Task: estimate the DFT (r2SCAN) result for the iron rhodium germanide Fe₂Rh₅Ge [P4/mmm, No. 123].
Answer: mass density 10.76 g/cm³, decomposition energy (negative if stable) 84 meV atom⁻¹, crystal binding energy relative to isolated atoms 5.26 eV atom⁻¹ and density of states at the Fermi energy 0.72 per eV per atom

Task: estimate the DFT (r2SCAN) result for OsAl [Pm-3m].
Answer: mass density 13.40 g/cm³, decomposition energy (negative if stable) 30 meV atom⁻¹, crystal binding energy relative to isolated atoms 6.30 eV atom⁻¹ and density of states at the Fermi energy 0.62 per eV per atom
When it is measured, the density is 13.288 g/cm³ (X-ray).

Task: estimate the r2SCAN+rVV10 result for Mg2HgSe3 [Imm2].
Answer: mass density 4.99 g/cm³, decomposition energy (negative if stable) 33 meV atom⁻¹ and crystal binding energy relative to isolated atoms 3.11 eV atom⁻¹

Q: What does r2SCAN+rVV10 give for Cd4 S1 Te3 [P3m1, No. 156]?
A: The mass density is 5.59 g/cm³, the decomposition energy (negative if stable) is 38 meV atom⁻¹ and the crystal binding energy relative to isolated atoms is 2.53 eV atom⁻¹.

Task: estimate the vdW-DF-cx result for the hafnium tungsten silicide HfWSi [Pnma, No. 62].
Answer: mass density 13.26 g/cm³, decomposition energy (negative if stable) -27 meV atom⁻¹ and density of states at the Fermi energy 0.41 per eV per atom

Q: What does DFT (r2SCAN) give for C1 Ca1 Cs1 F1 O3 [P-62m, No. 189]?
A: The mass density is 3.70 g/cm³, the decomposition energy (negative if stable) is -28 meV atom⁻¹ and the crystal binding energy relative to isolated atoms is 5.44 eV atom⁻¹.

Task: estimate the DFT (PBEsol) result for the yttrium germanide YGe₂ [Cmmm, No. 65].
Answer: mass density 6.29 g/cm³, decomposition energy (negative if stable) 57 meV atom⁻¹ and density of states at the Fermi energy 0.26 per eV per atom

Task: estimate the DFT (r2SCAN) result for the Nd-Pd-Ag compound Nd₂Pd₂Ag [P4/mbm, No. 127].
Answer: mass density 8.75 g/cm³, decomposition energy (negative if stable) 18 meV atom⁻¹ and density of states at the Fermi energy 0.67 per eV per atom

Task: estimate the DFT (r2SCAN) result for Ag1 Cu1 Ga1 In1 Te4 [I-4, No. 82].
Answer: mass density 5.90 g/cm³, decomposition energy (negative if stable) 6 meV atom⁻¹ and crystal binding energy relative to isolated atoms 2.99 eV atom⁻¹

Task: estimate the r2SCAN+rVV10 result for Ca1 Ce1 O8 P2 [I-4m2, No. 119].
Answer: mass density 4.18 g/cm³, decomposition energy (negative if stable) -49 meV atom⁻¹ and crystal binding energy relative to isolated atoms 6.16 eV atom⁻¹

Task: estimate the DFT (r2SCAN) result for tetragonal Pt₂Si.
Answer: mass density 14.99 g/cm³, decomposition energy (negative if stable) -73 meV atom⁻¹, crystal binding energy relative to isolated atoms 6.11 eV atom⁻¹ and density of states at the Fermi energy 0.23 per eV per atom
Experimentally, Pt2Si (I4/mmm) has a density of 16.268 g/cm³ (X-ray).

Task: estimate the DFT (r2SCAN) result for the copper indium selenide CuIn₃Se₅ [C222₁, No. 20].
Answer: mass density 5.44 g/cm³, decomposition energy (negative if stable) 7 meV atom⁻¹ and crystal binding energy relative to isolated atoms 3.27 eV atom⁻¹

Q: What does DFT (r2SCAN) give for Pt2Cu3 [R-3m]?
A: The mass density is 14.56 g/cm³, the decomposition energy (negative if stable) is 34 meV atom⁻¹, the crystal binding energy relative to isolated atoms is 4.74 eV atom⁻¹ and the density of states at the Fermi energy is 0.36 per eV per atom.

Task: estimate the r2SCAN+rVV10 result for Bi4Si3O12 [I-43d].
Answer: mass density 6.87 g/cm³, decomposition energy (negative if stable) -18 meV atom⁻¹ and crystal binding energy relative to isolated atoms 5.32 eV atom⁻¹
In the lab, Bi4Si3O12 (I-43d) shows a density of 6.6 g/cm³ (eulytite, 298 K).

Task: estimate the DFT (r2SCAN) result for Hf6CoSb2 [P-62m].
Answer: mass density 12.42 g/cm³, decomposition energy (negative if stable) -48 meV atom⁻¹, crystal binding energy relative to isolated atoms 5.84 eV atom⁻¹ and density of states at the Fermi energy 0.54 per eV per atom

Q: What does rev-vdW-DF2 give for tetradymite-type Bi2Te2Se [R-3m]?
A: The mass density is 7.59 g/cm³ and the decomposition energy (negative if stable) is -10 meV atom⁻¹.
In experiments on it, the density is 7.5 g/cm³ (kawazulite).